Simulation summary

At the OFR2 level, the (110) SnAg₄Au₄ surface (I4/mmm, tetragonal) (film thickness 18.9 Å) shows an E_vac − E_F of 4.47 eV.

At the AM05 level, a vanadium dopant on a Ta site in AlNb₂TaB₈ (P6/mmm, hexagonal) (1/4 substitution) (remark: doubtful: it includes the strain energy of another functional's geometry) shows a substitutional energy of -0.12 eV.